Computed values

Calculations on the (11-20) facet of rhombohedral Al2 Ni1 Sr1 [R3m, No. 160] (10.5 Å thick film) with HSE yield a calculated band gap of 0.0 eV.

With PET-OMat-S (machine-learned potential), we obtain for tetragonal Co1 Ni2 Pd1 [I-4m2, No. 119] a shear modulus (Hill average) of 80.46 GPa, a Young's modulus (Hill average) of 208.8 GPa, an elastic constant C11 of 235.7 GPa, an elastic constant C12 of 143.2 GPa, an elastic constant C13 of 136.5 GPa and an elastic constant C33 of 244.8 GPa.

With r²SCAN, we obtain for the (010) facet of monoclinic Ca2 In1 Pt2 [C2/c, No. 15] (5.6 Å thick film) a density of states within about 0.2 eV of the Fermi level of 0.401 states/eV per atom.

With HSE, we obtain for the (11-20) facet of hexagonal Hf1 Te1 [P-6m2, No. 187] (5.5 Å thick film) a density of states within about 0.2 eV of the Fermi level of 0.528 states/eV per atom.

With HSEsol, we obtain for the (001) surface of AuInTe2 [I-42m] (13.8 Å film) a calculated band gap of 2.0 eV.

With GGA-PBEsol, we obtain for the (110) facet of tetragonal Ir2 V1 Zn1 [P4/mmm, No. 123] (9.9 Å thick film) a work function of 5.1 eV.

With HSE, we obtain for a neutral chromium vacancy (VCr) in tetragonal Ba2 Ca1 Cr2 O6 [I4/mmm, No. 139] (44-atom host supercell) (remark: doubtful) a calculated widest gap near the Fermi level of 1.761 eV.

With r²SCAN, we obtain for a neutral gallium vacancy (VGa) (next to 4 Al, 6 Ga and 2 Y) in orthorhombic Al1 Ga4 Y1 [Pmma, No. 51] (48-atom host supercell) a density of states within about 0.4 eV of the Fermi level of 0.345 states/eV per atom.

Calculations on monoclinic Ga2 In4 P1 Sb5 [C2, No. 5] with PET-OMat-S (machine-learned potential) yield a volume of 26 Å³/atom.

Calculations on a neutral aluminum vacancy (VAl) (next to 6 Al and 6 Nb) in hexagonal Al1 N1 Nb1 Ti1 [P-6m2, No. 187] (supercell size: 32 atoms, reference: pure elements) with PET-OMAD-S (machine-learned potential) yield a formation energy of 2.8 eV.

With r²SCAN, we obtain for the (11-20) facet of trigonal Ag1 Au2 Co1 In1 [P3m1, No. 156] (4.3 Å thick film) a net magnetic moment of 0.4 μB/atom.

Calculations on a cadmium atom occupying an aluminum lattice site (CdAl) (site 1 of 2) in triclinic Al2 As6 B1 Ga3 [P1, No. 1] (1-in-4 replacement) with r²SCAN yield a lattice constant a of 3.903 Å, a lattice constant b of 6.799 Å, a lattice constant c of 10.46 Å, a mean distance from the doped site to its 4 nearest neighbours of 2.578 Å and a change in volume per atom of 1.386 %.

Calculations on Sr6Co2C6P5N [Pm] with GW (G₀W₀@PBEsol) yield a calculated band gap of 1.0 eV.

Calculations on the (11-20) facet of rhombohedral C1 Sc3 [R-3m, No. 166] (8.2 Å thick film) with HSE (remark: doubtful: it includes the strain energy of another functional's geometry) yield a surface energy of 1.6 J/m2.

Calculations on the (001) facet of monoclinic Ag1 In1 Sn3 [C2/m, No. 12] (17.4 Å thick film) with DFT-LDA (remark: doubtful: it includes the strain energy of another functional's geometry) yield a surface energy of 0.6 J/m2.

Calculations on a neutral silicon-on-zirconium antisite defect (SiZr) in rhombohedral Al2 C5 Si2 Zr2 [R-3m, No. 166] (supercell size: 33 atoms, reference: pure elements) with PET-OMat-S (machine-learned potential) yield a formation energy of 4.0 eV.

With r2SCAN+rVV10, we obtain for a neutral germanium-on-silicon antisite defect (GeSi) in tetragonal Fe2 Ge1 La2 Si1 [P4mm, No. 99] (24-atom host supercell) a density of states within about 0.4 eV of the Fermi level of 0.821 states/eV per atom.

Calculations on the (10-11) surface of In2Au2Sn [P-3m1] (10.1 Å film) with HSE yield a density of states within about 0.2 eV of the Fermi level of 0.353 states/eV per atom.

With r²SCAN, we obtain for a neutral N vacancy (next to 1 Ta and 5 W) in Ta2W3MoN6 [Cm] (36-atom cell, from the pure elements) a formation energy of 0.3 eV.

Calculations on Hf2CN [P4/nmm] with MS1 yield a calculated band gap of 0.0 eV.

Calculations on SnGe3Si6 [Imm2] with GGA-PBEsol yield a calculated gap between filled and empty levels of 0.000 eV.

Calculations on the (010) facet of monoclinic Bi5 Sb7 [Cm, No. 8] (19.9 Å thick film) with HSE (remark: doubtful: it includes the strain energy of another functional's geometry) yield a surface energy of 0.5 J/m2.

With SCAN, we obtain for tetragonal Ga3 N1 P2 [I-4m2, No. 119] a calculated smallest direct gap of 0.625 eV.

With HSE06+D3, we obtain for an isolated sheet of hexagonal nickel(IV) oxide [P63mc, No. 186] (3-layer-thick film) a mean distance to the nearest neighbour of 1.846 Å, a height between the outermost atoms of 11.04 Å and a mean spacing of the layers of 4.586 Å.